* Ge2 N2 O1 in No. 36, (110)-oriented surface, terminated by GeN over O, from the bulk band edges: DFT-r2SCAN VBM depth below vacuum 7.28 eV
* CaMg5As4 in P-3m1, (10-10) surface, ending in half a plane of Mg2As2 over half a plane of Mg2As2 and CaMg, from the bulk band edges: DFT-HSE06 VBM depth below vacuum 5.25 eV
* Ba2 N8 Si5 in No. 31, (001)-oriented surface, terminated by Si over Ba, from the bulk band edges: DFT-HSE06 VBM depth below vacuum 3.72 eV
* Ag2 Ga1 In1 Te4 in No. 82, (101)-oriented surface, terminated by Te over In, from the bulk band edges: r²SCAN+rVV10 VBM depth below vacuum 5.17 eV
* Cd4 S1 Te3 in No. 25, (100)-oriented surface, terminated by Cd₂TeS over Cd₂Te₂, from the bulk band edges: DFT-HSE06 VBM depth below vacuum 5.66 eV
* Cs1 Fe2 Se3 in No. 63, (010)-oriented surface, terminated by Cs over Se, from the bulk band edges: DFT-HSE06 VBM depth below vacuum 5.19 eV
* SrMgB2O5 in P21/c, (001) surface, ending in O over Sr, from the bulk band edges: DFT-HSE06 VBM depth below vacuum 7.00 eV
* H3 O8 V1 Y3 in No. 11, (001)-oriented surface, terminated by 2 O over 3 H, from the bulk band edges: DFT-HSE06 VBM depth below vacuum 4.83 eV
* Np1 P4 S12 in No. 88, (100)-oriented surface, terminated by PS over S, from the bulk band edges: DFT-HSE06 VBM depth below vacuum 7.07 eV
* Fe3 Mn1 O5 in No. 63, (001)-oriented surface, terminated by O over Fe, from the bulk band edges: DFT-HSE06 VBM depth below vacuum 5.49 eV
* F8 Mg1 Zn3 in No. 8, (100)-oriented surface, terminated by F over Zn and 2 F, from the bulk band edges: DFT-r2SCAN VBM depth below vacuum 8.28 eV
* O10 Sr1 V4 in No. 2, (001)-oriented surface, terminated by O over 2 O, 2 O, O and 4 V, from the bulk band edges: DFT-HSE06 VBM depth below vacuum 6.81 eV